Computed values

Within r2SCAN+rVV10, a surface Cu atom (bonded to 8 Cu, and to Cl and Hf of the adsorbate; 0.1 Å above the adsorbate-free surface's top heavy atom; one of 4 alike) beside intact adsorbed HfCl4 on clean Cu(100) surface (adsorbate coverage of 0.99 per nm²) is found to have a shortest Cu–Cu bond length of 2.51 Å, a maximum bond distance r_max(Cu–Cu) of 2.57 Å, a substrate–adsorbate bond distance d(Cu–Cl) of 2.42 Å and a substrate–adsorbate bond distance d(Cu–Hf) of 3.21 Å.